trigonal ZrSeTe [#156], sheet, thickness of 2 layers
functional: BLYP
remark: doubtful
work function: 4.6 eV

orthorhombic Mo2W2NbTa (010) [#38], film thickness 4.5 Å
functional: DFT (PBEsol)
work function: 4.6 eV

hexagonal AuPt (11-20) [#187], film thickness 12.5 Å
functional: DFT (r2SCAN)
work function: 5.2 eV

Mo3Ag2 [C2/m], (100) surface, 20.4 Å film
functional: rev-vdW-DF2
work function: 4.4 eV

orthorhombic Mo2W (001) [#63], film thickness 6.7 Å
functional: DFT (LDA)
work function: 4.7 eV

hexagonal PdFe (10-10) [#194], film thickness 7.0 Å
functional: DFT (PBEsol)
work function: 4.9 eV

rhombohedral TiPS3 [#148], sheet, 1-layer-thick film
functional: DFT (r2SCAN)
work function: 4.1 eV

Pt2Mo-type Ni2V (001) [#71], film thickness 11.3 Å
functional: DFT (PBEsol)
work function: 5.0 eV

SbVSe4, sheet
functional: DFT (PBE)
work function: 5.3 eV

rhombohedral In2ScYN4 (11-20) [#166], film thickness 8.3 Å
functional: DFT (PBEsol)
work function: 3.8 eV

orthorhombic PdPtSi2 (010) [#26], film thickness 18.0 Å
functional: DFT (r2SCAN)
work function: 4.8 eV

Co2NiSi6 [P-3m1], (10-10) surface, 13.2 Å film
functional: DFT (PBEsol)
work function: 4.9 eV

monoclinic AgAu5 (110) [#12], film thickness 8.2 Å
functional: DFT (PBE)
work function: 4.9 eV

MnIrSi [Pnma], (010) surface, 5.8 Å film
functional: DFT (PBE)
work function: 4.7 eV

PtCuSn2 [P-3m1], (11-20) surface, 6.2 Å film
functional: DFT (PBEsol)
work function: 4.4 eV

orthorhombic Co2Si (100), film thickness 7.2 Å
functional: DFT (PBEsol)
work function: 4.5 eV

monoclinic WZrHf2C4 (010) [#12], film thickness 4.8 Å
functional: DFT (r2SCAN)
work function: 3.6 eV

monoclinic NiRuGeSi (001) [#4], film thickness 14.1 Å
functional: DFT (PBE)
work function: 4.5 eV

monoclinic TaTiGe2Si2 (100) [#5], film thickness 8.5 Å
functional: WC
work function: 4.2 eV

NiAs-type CrTe (11-20), film thickness 8.1 Å
functional: DFT (PBEsol)
work function: 4.3 eV

trigonal HfSeTe [#156], sheet, thickness of 2 layers
functional: DFT (LDA)
remark: doubtful
work function: 5.2 eV

tetragonal CuZrSiAs (100) [#129], film thickness 7.3 Å
functional: DFT (PBEsol)
work function: 4.6 eV

monoclinic CoIrGe2 (001) [#4], film thickness 4.8 Å
functional: DFT (PBE)
work function: 4.7 eV

TiTaSi2, (010) film, ~10 Å thick, indexed on the ordered crystal's axes, outermost Ta replaced by Nb
functional: DFT (r2SCAN)
work function: 4.1 eV

rhombohedral GaInP2 (11-20) [#166], film thickness 3.8 Å
functional: DFT (PBE)
work function: 4.8 eV

VNbO4 [I41md], (110) surface, 9.4 Å film
functional: DFT (PBE)
work function: 5.3 eV

orthorhombic Pd2GeSi (100) [#31], film thickness 5.1 Å
functional: DFT (PBE)
work function: 4.4 eV

cubic Fe (111) [#225], film thickness 21.6 Å
functional: DFT (LDA)
remark: doubtful
work function: 5.5 eV
experimental value: Fe (Im-3m): work function = 4.3 eV (single crystal, (111) face)

rhombohedral GeSiCSn (11-20) [#160], film thickness 5.7 Å
functional: DFT (PBE)
work function: 4.8 eV

V2CN [P4/mmm], (110) surface, 8.3 Å film
functional: DFT (r2SCAN)
work function: 4.0 eV

gamma-CuTi (100), film thickness 10.9 Å
functional: DFT (PBE)
work function: 3.5 eV

NiIrSi2, (010) film, ~12 Å thick, indexed on the ordered crystal's axes, outermost Ir replaced by Pd
functional: DFT (PBE)
work function: 4.2 eV